HISS predicts that ordered Cs0.5Rb1.5PtH2 (space group Amm2) has an atomic volume of 24.3 Å3/atom.

r²SCAN+rVV10 gives ScTlSnBr6 (space group P312) (+1.5% uniaxial strain along [1-100]) a computed band gap of 2.65 eV.

DFT-PBEsol predicts that CaCoMnGe2 (space group I-4m2) has a single-crystal elastic constant C13 of 75.87 GPa, a single-crystal elastic constant C33 of 161.8 GPa, a single-crystal elastic constant C44 of 62.53 GPa, a highest spin magnetic moment among all atomic sites of 2.394 Bohr magnetons, a Poisson's ratio from the Hill-averaged bulk and shear moduli of 0.264 and a polycrystalline P-wave velocity of 5.327 km s⁻¹.

DFT (LDA) predicts that TiRhAl5 (space group P4/mmm) has an average DOS within approximately ±0.2 eV of the Fermi level of 0.388 states/eV per atom.

DFT-PBEsol predicts that Ta3MoN2 (space group P3m1) has an electrical resistivity at 300 K of 35.8 uOhm cm.

DFT (r2SCAN) gives CaScCu2Sn2 (space group P-3m1) a ΔH_f of -0.54 eV per atom.

PBEsol+SOC predicts that FrInSe2 (space group R-3m) has an atomic volume of 30.5 Å3/atom.

DFT (LDA) gives BaSrLaRuO6 (space group R3) (remark: not the ground state) an atomic volume of 14.6 Å3/atom.

hybrid DFT (HSE06) gives BaNi2P2 (space group I4/mmm) (+1.2% biaxial strain in the (001) plane) an atomic volume of 18.8 Å3/atom.

r²SCAN+D3(BJ)-ATM predicts that Sc2SeS2 (space group Pm) has a computed band gap of 1.48 eV.

hybrid DFT (HSE06) predicts that WCo2Ni (space group P4/mmm) has a single-crystal elastic constant C33 of 452.7 GPa, a single-crystal elastic constant C44 of 185.0 GPa, a Poisson's ratio from the Hill-averaged bulk and shear moduli of 0.289, a polycrystalline P-wave velocity of 6.128 km s⁻¹, a v_t (polycrystal) of 3.341 km s⁻¹ and a θ_D from elastic constants of 495.7 K.

DFT (r2SCAN) gives Rb2PdF3Br (space group Amm2) (remark: doubtful) a m_e* of 1.56 m₀.

hybrid DFT (HSE06) predicts that Pd2Ag3 (space group C2/m) has a lowest optical phonon frequency at Γ (imaginary shown as negative) of 111.4 cm⁻¹.

DFT (r2SCAN) gives Cs2Ag2ZrS3Se (space group P1) (remark: without LO-TO splitting) a highest optical phonon frequency at Γ of 367 cm⁻¹.

MS2 gives NbZr2TiN4 (space group Pmm2) an atomic volume of 11.0 Å3/atom.

DFT-PBEsol gives CaLaSi2 (space group Amm2) a lowest optical phonon frequency at Γ (imaginary shown as negative) of 144.7 cm⁻¹, an electron-phonon mass enhancement parameter λ of 0.383 and a mean free path of electrons at room temperature of 4.434 nm.